Computed values

LiSr2PaS5 (space group Cmc21) by DFT-HSE06 => calculated band gap 2.41 eV
LiPaI4 (space group C2/m) by DFT-HSE06 => calculated band gap 0.82 eV
ZnSb2Te (space group R3m) by DFT-HSE06 => calculated band gap 0.28 eV
SrAg2NiCl8 (space group P2/m) by r²SCAN+U+rVV10 => calculated band gap 0.00 eV
Tl2PbNpCl8 (space group P2/m) by r²SCAN+U => calculated band gap 1.51 eV
KLuGeS4 (space group P21) by r²SCAN+rVV10 => calculated band gap 2.85 eV
C36H36N2Si2 (space group P-1) by DFT-HSE06 => calculated band gap 2.22 eV
RbNaTiS3 (space group Cmcm) by DFT-HSE06 => calculated band gap 2.27 eV